First-principles data

harmonic transition-state theory on r2SCAN+rVV10//rev-vdW-DF2 gives the reaction CF2* → CF* + F* on Ru(0001) (remark: the same calculation in rev-vdW-DF2 missed its lab check on barriers) a log10 of the forward rate constant in s⁻¹ (200 °C) of 11.8, a log10 of the forward rate constant in s⁻¹ (300 °C) of 12.0, a log10 of the forward rate constant in s⁻¹ (400 °C) of 12.1 and a log10 of the backward rate constant in s⁻¹ (300 °C, per site at unit coverages) of -0.6.
HISS gives hafnium-site tungsten in ZrHfO₄ (space group Pc) (total spin moment of 2 μB in the -2 charge state and 1 μB in the -3 charge state) (remark: one charge is never the lowest (negative U)) a mass-weighted displacement ΔQ between the charge states (-2/-3) of 7.98 amu^½ Å and a largest displacement of an atom between the charge states (-2/-3) of 0.47 Å.
ωB97X-D3(BJ) gives gaseous Zr(OtBu)3⁻ (singlet, anion of: tris(tert-butoxo)zirconium) a Hirshfeld charge on the Zr atom of 0.18 e and a Hirshfeld charge on each tert-butoxo ligand of -0.39 e.
transition-state theory on HSE06-D3(BJ)//r2SCAN+rVV10 gives the reaction O-H* + Ru(tmm)(CO)3 → O-Ru(CO)3(tmm·H)* (Ru(tmm)(CO)3 = tricarbonyl(trimethylenemethane)ruthenium) at a full inhibitor layer of pivalic acid (bound by tBuCOOH + OH* → C5H9O2* + H2O; 0.7 per nm²) on methylated amorphous SiO2 (a model of SiOCH), with 2.8 Si-CH3 and 1.4 OH per nm² (1.45 nm² cell, gas at 10 Pa) (remark: not checked against measurements; one patch of a glass that a learned potential made; the product can fall back, so it assumes a further step that takes 1 s; the slab may have a lower form; with estimated vibrations) a log10 of the net rate per site in s⁻¹, ignoring competing reactions (150 °C) of -14.0, a log10 of the net rate per site in s⁻¹, ignoring competing reactions (250 °C) of -14.0 and a log10 of the net rate per site in s⁻¹, ignoring competing reactions (350 °C) of -13.9.
hybrid DFT (HSE06) gives an oxygen vacancy in monoclinic ZrO₂ (charge +1, spin 1/2, on the O site with 3 Zr at a mean 2.09 Å, about C1 symmetry, nucleus: Zr with 6 O at 2.04 to 2.26 Å, 3.47 Å from the atom with the most spin) a net spin on the atom (in its Voronoi cell) of 0.203 electrons, a net s spin on the atom (in its PAW sphere) of 0.014 electrons, a net p spin on the atom (in its PAW sphere) of 0.005 electrons, a net d spin on the atom (in its PAW sphere) of 0.082 electrons and a net f spin on the atom (in its PAW sphere) of 0.001 electrons.
r2SCAN+rVV10 predicts that P42/nmc tetragonal Hf₀.₅Zr₀.₅O₂, Mg on 6.25% of cation sites, compensating O vacancies on 3.12% of O sites (in-plane cell vectors of the polar phase's (111) plane scaled by 0% biaxial strain, own orientation of lowest energy, one special quasi-random Hf₁₅Zr₁₅Mg₂O₆₂ cell) (remark: the tetragonal cell is distorted, and is tetragonal only on average) has an effective coordination number of Mg of 5.1, a mean bond length of Mg of 2.051 Å, an effective coordination number of Hf of 6.5, a mean bond length of Hf of 2.127 Å, an effective coordination number of Zr of 7.0 and a mean bond length of Zr of 2.161 Å.
harmonic transition-state theory on rev-vdW-DF2 predicts that BN* + * → B* + N* on Ni/Si-terminated NiSi(111), with * a surface site (remark: this method missed its lab check on barriers; a lower minimum than the products' lies just after the saddle; the barrier may be far too high, as the path may not begin at the reactant's lowest pose) has a log10 of the backward rate constant in s⁻¹ (300 °C, per site at unit coverages) of 3.0.
scalar-relativistic r2SCAN predicts that an isolated Co⁰–Bi⁰ atom pair (lowest-energy electronic solution found, interaction potential in units of the bare nucleus–nucleus Coulomb energy) (remark: not checked against measurements; r2SCAN's free Co atom has a configuration that isn't the lowest in CCSD(T); lacks spin-orbit coupling, which matters here) has a screening function (1.6 Å apart) of 0.000628, a screening function (1.8 Å apart) of 0.000205, a screening function (2 Å apart) of -2.14e-06 and a screening function (2.2 Å apart) of -9.71e-05.
RPBE gives the Ir-Ir contact between fcc (001) faces with interfacial F at 6.8 at/nm² (stacking from bottom to top, close-packed rows parallel) (remark: the same calculation in r2SCAN missed its lab check; an idealized interface; the parted faces rebuild; a lower structure may exist) a work of separation (at the weakest cut) of 2.22 J/m².
ωB97M-V/C-PCM//B3LYP-D4 predicts that the H₂O₂ + Si(OH)₃(GeH₃) reaction yielding H₂O + Si(OH)₃(OGeH₃) in water (1 M undissociated species in pure water, implicit solvent only) (remark: checked against only a few measurements) has a Gibbs energy of reaction at 25 °C of -467.1 kJ/mol.
HISS gives an interstitial O2 molecule in amorphous In-Zn oxide (In:Zn = 1:1) (mean over sites beside voids) (remark: a learned potential made the glass; not checked against measurements, and a related check on crystals missed) a transition level below conduction band (0/-2) of 0.91 eV and a transition level below conduction band (-1/-2) of 0.74 eV.
scalar-relativistic r2SCAN gives an isolated Sr⁰–Mo⁰ atom pair (lowest electronic state located, positive if the negative end points away from Mo) a dipole moment (0.8 Å apart) of -0.69 D, a dipole moment (0.9 Å apart) of 0.08 D, a dipole moment (1 Å apart) of -0.20 D, a dipole moment (1.1 Å apart) of -0.08 D, a dipole moment (1.2 Å apart) of 0.05 D and a dipole moment (1.3 Å apart) of 0.08 D.
HISS gives a regular Si-Si bond with added Cl near the interface of SiO2 on Si(001) (model 2) (1.9 Å into the Si from interface 1) (remark: one site in one model; the passivant doesn't stay bonded at the defect; the defect moves or rebonds away from this site; includes a wider rearrangement of the stack; the same calculation in HSE06 missed its lab check) a transition level above valence band of Si (+1/-1) of 0.73 eV.
ωB97M-V//r2SCAN+rVV10 with a CCSD(T) cluster correction gives the etch step (*Si)2(*SiH)Si(OH) + HBr(g) → (*Si)2(*SiH)SiBr + H2O(g) (HBr replacing OH) on Si(100)-(2×1) with mixed OH/H termination, one OH and one H on every dimer, all OH on a common side of the row (lateral cell area of 1.18 nm²) (remark: r2SCAN+rVV10 missed its lab check on barriers; a higher saddle may lie on the way; the saddle covers only a later part of the step; the saddle covers only part of the step) a reverse barrier (from the adsorbed products) of 0.78 eV.
DD-PBE0 on HSE06 geometries gives a magnesium–hydrogen defect pair (Mg_Si–Hᵢ) in 4H-SiC (4H polytype, charge +1, spin 1, on the quasi-cubic site of Si, about Cs symmetry, nucleus: C with 3 Si at 1.85 to 1.87 Å and 1 Mg at 2.13 Å, with the most spin, mean of 2 alike) an isotropic ¹³C hyperfine coupling a of 14.8 MHz, an axial ¹³C hyperfine coupling b (A∥ = a + 2b) of 18.7 MHz and a net spin on the atom (in its Voronoi cell) of 0.397 electrons.
rev-vdW-DF2 on r2SCAN+rVV10 geometries predicts that the reaction Si-O + H2 → Si-H + H-O of one molecule with one Si-O bond in BPSG oxide with atomic ratios B/Si = 3/14 and P/Si = 2/14 (simulation cell Si₂₈B₆P₄O₇₅) (lowest of all such bonds tested) (remark: barely checked against measurements; the glass is a bond-switching model; probably about 0.2 eV too low, to judge by coupled cluster on molecules; a higher saddle may lie on the way) has a transition-state energy (relative to the free gas and the empty glass) of 1.60 eV.
LDA on rescaled PBEsol geometries predicts that the step along [011] on the Al-ended (100) surface of RuAl (space group Pm-3m) (unreconstructed, one layer high, from the vicinal (2 -1 1) surface with terraces 4.2 Å wide, third lowest-energy edge termination in PBEsol at midway chemical potentials, whose least coordinated atom is Ru with 8 neighbours, with 1 fewer Al atom per period than the crystal and its terraces would have) (remark: the same calculation in r2SCAN+rVV10 missed its lab check) has a step formation energy per period (chemical potentials midway between the pure elements' limits) of 2467 meV, a step formation energy per length (chemical potentials midway between the pure elements' limits) of 589.1 meV/Å, a step formation energy per period (Ru-rich, at pure Ru's chemical potential) of 1839 meV and a step formation energy per period (Al-rich, at pure Al's chemical potential) of 3095 meV.
r2SCAN-D4//ωB97X-D3(BJ) predicts that the gas-phase dissociation TeH(OEt) → Te(OEt) + H (remark: not checked against measurements) has a bond dissociation energy at 0 K of 2.56 eV.
ωB97X-D3(BJ) predicts that gaseous ZnMe(OCH2CF3) (name: methyl(2,2,2-trifluoroethoxo)zinc) has a Zn-C distance (center to ligand) of 1.923 Å, a Zn-O distance of 1.801 Å and a C-Zn-O angle of 174 degrees.
r2SCAN+rVV10//rev-vdW-DF2 predicts that the dissociation step CHCHCHCCCH(a) → CHCHCHCC(a) + CH(a) on the Si-terminated (101̄1) slab of hexagonal MoSi₂ (remark: not checked against measurements) has a reaction energy (each species adsorbed separately) of -0.44 eV.
ωB97M-V/SMD//B3LYP-D4 predicts that the scission of the Si-N bond of Si(NH₂)₂F-NHSiH₃ (a Si3N4 model cluster) by OH⁻ in aqueous solution (with 2 extra explicit water molecules and 1 M etchant, via an associative route) (remark: this method missed its lab check; the change with temperature is unreliable; ωB97M-V's Si-N barriers are far below those from measured etch rates) has a Gibbs energy barrier at 80 °C (largest rise from the reactants or any minimum reached first) of 59.6 kJ/mol and a log10 of the Eyring rate per bond in s⁻¹ (80 °C, 1 mol/L of etchant) of 4.1.
RPBE//rev-vdW-DF2 gives the reaction Rh(CH3CH(CH2)CH3)(CO)2* → Rh(CH3C(CH2)CH3)(CO)2* + H* on Al/Rh-terminated RhAl(110) (remark: this method puts whole depositions too far uphill) a reaction energy (each species adsorbed separately) of -0.71 eV.
PBEsol on HSE06 geometries predicts that a vacancy of Hf in monoclinic HfO2 (space group P21/c) (charge -1, spin 1/2, about C1 symmetry, nucleus: Hf with 7 O at 2.02 to 2.26 Å, 3.1 Å from the atom with the most spin) (remark: the state is in doubt; the isotropic part lacks core polarization) has an isotropic ¹⁷⁷Hf hyperfine coupling a of -5.66 MHz and an axial ¹⁷⁷Hf hyperfine coupling b (A∥ = a + 2b) of 0.53 MHz.
HSE06 on r2SCAN+rVV10 geometries predicts that a 3-layer MoS₂ slab with the stacking sequence AbA BcB CaC (stacking listed bottom to top, anions in uppercase, under an out-of-plane electric field D/ε0, positive pointing up, fixed atomic positions, step = top minus bottom vacuum potential, excluding the drop of the applied field itself) (remark: not checked against measurements) has an electrostatic potential step at -2 V/nm of -3142.5 mV, an electrostatic potential step at 0 V/nm of -101.0 mV and an electrostatic potential step at 2 V/nm of 2940.2 mV.